MACE-MPA-0 (machine-learned potential) predicts that the (001) facet of tetragonal HfBa<sub>2</sub>O<sub>4</sub> [I4/mmm] (6.7 Å film) has a surface energy of 0.53 J/m².
HSE06 predicts that the point defect O<sub>i</sub> (q = 0) in hexagonal FeBaO<sub>3</sub> (30-atom cell) (remark: doubtful: the cells may be in different spin or electronic states, so their differences needn't come from the stated change) has a net spin moment of the cell of 20.03 μB and a largest spin moment on one atom of 4.028 μB.
PBEsol+DMFT gives the (110) facet of tetragonal Pd<sub>5</sub>Rh [P4/mmm] (5.8 Å film) a largest lasting moment of a d shell in the paramagnet of 0.469 μB, a largest instantaneous moment of a d shell of 1.371 μB and a mass enhancement of the quasiparticles of 1.370.
HSE06 gives the (100) facet of monoclinic Nb<sub>2</sub>SnBaO<sub>8</sub> [C2/m] (4.5 Å film) an electron affinity of 3.67 eV.
r2SCAN gives the point defect Ga<sub>Sn</sub> in orthorhombic SiSn [Pmna] (1 in 16) a substitution energy of -0.45 eV.
WC gives LaCoNiGa5 [Imm2] (remark: doubtful: it includes the strain energy of another functional's geometry) an energy of formation of -0.53 eV per atom.
r2SCAN gives the (100) surface of BaAgSF [P4/nmm] (12.6 Å film) an ionization potential of 4.04 eV.
TASK predicts that the (11-20) facet of rhombohedral AgYOSe [R-3m] (9.9 Å film) has a computed band gap of 1.96 eV.
HSE06 predicts that the point defect Cd<sub>Sr</sub> in Ruddlesden-Popper TiSr<sub>2</sub>O<sub>4</sub> (1 in 10) has a substitution energy of 4.62 eV.
SevenNet-l3i5+D3(BJ) (machine-learned potential) predicts that monoclinic Hg<sub>2</sub>Ge<sub>2</sub>P<sub>3</sub>As [C2] has a bulk modulus of 72 GPa.
r²SCAN+SOC predicts that the (110) surface of Hf2RuZn [P4/mmm] (13.6 Å film) has a surface energy of 1.94 J/m².
PBEsol gives the point defect Sb<sub>Sn</sub> (site 3 of 3) in monoclinic SnSi<sub>3</sub> [Pm] (1 in 6) a density of states within about 0.4 eV of the Fermi level of 0.203 states/eV per atom.
PBEsol gives the point defect Co<sub>Mn</sub> (4-fold site) in cubic Mn<sub>7</sub>LaO<sub>12</sub> (1 in 14) a density of states within about 0.4 eV of the Fermi level of 0.446 states/eV per atom, a spin polarisation near the Fermi level of -20.66 %, a net spin moment of the cell of 50.66 μB and a largest spin moment on one atom of 3.445 μB.
r2SCAN predicts that monoclinic Al<sub>8</sub>PAs<sub>5</sub>Sb<sub>2</sub> [Cm] has a lattice constant a of 26.81 Å, a lattice constant b of 4.083 Å and a lattice constant c of 7.079 Å.
HSEsol gives a (110) thin film of SnCdSb<sub>2</sub> (about 14 Å thick, with Bi for the outermost Sb) an ionization potential of 4.72 eV.
r2SCAN predicts that the point defect Ag<sub>Cd</sub> (site 3 of 4) in trigonal ZnCd<sub>4</sub>MgTe<sub>6</sub> [P3m1] (1 in 12) has a lattice constant a of 4.543 Å, a lattice constant c of 22.60 Å, a mean distance from the doped site to its 4 nearest neighbours of 2.769 Å and a change in volume per atom of -0.700 %.
PET-OMat-S (machine-learned potential) gives SrMgAu2Ga2 [P-3m1] an energy of formation of -0.61 eV per atom.
PET-OMat-S (machine-learned potential) predicts that the point defect V<sub>Y</sub> (q = 0) in rhombohedral Fe<sub>9</sub>Y<sub>2</sub>La [R-3m] (36-atom cell, from the pure elements) has a defect formation energy of 2.41 eV.
BEEF-vdW predicts that monoclinic Ag<sub>15</sub>Pt<sub>20</sub>Zn [Cm] has a density of states within about 0.4 eV of the Fermi level of 0.784 states/eV per atom.
r2SCAN gives the (110) surface of TiVZn4 [P4/mmm] (9.6 Å film) (remark: doubtful: the cell isn't fully relaxed) a density of states within about 0.2 eV of the Fermi level of 0.435 states/eV per atom, a spin polarisation near the Fermi level of 9.78 % and a largest spin moment on one atom of 2.317 μB.
optB88-vdW gives the (001) facet of tetragonal Pt<sub>4</sub>BaSi<sub>4</sub> [I4/m] (9.2 Å film) a density of states within about 0.2 eV of the Fermi level of 0.366 states/eV per atom.
HSE06 predicts that a (0001) thin film of Pd<sub>3</sub>Hf (about 12 Å thick) has a work function of 4.89 eV.
r2SCAN predicts that the (11-20) facet of rhombohedral SnHfS<sub>2</sub> [R-3m] (13.9 Å film) has a density of states within about 0.2 eV of the Fermi level of 0.461 states/eV per atom.
MACE-MPA-0 (machine-learned potential) gives the (10-10) facet of hexagonal Zn<sub>2</sub>BeSTe<sub>2</sub> [P6<sub>3</sub>mc] (3.5 Å film) a surface energy of 0.17 J/m².